ScNaP2S6 (#43), Mg-for-Sc substitution, 1 in 4 by optPBE-vdW => total spin moment ms of the cell 0.972 μ_B, max. atomic spin moment ms 0.065 μ_B
CaPdBN (P4/nmm), (100) surface, 16.8 Å film by DFT-r2SCAN => specific surface energy 1.34 J/m2
InPS2Se2 (#5) by DFT-PBEsol => conduction-band effective mass 0.87 m_0
scandium palladium arsenide ScPd5As (#123), Si-for-As substitution, 1 in 4 by DFT-PBEsol => N(E) within ~0.4 eV of EF 0.209 states/eV per atom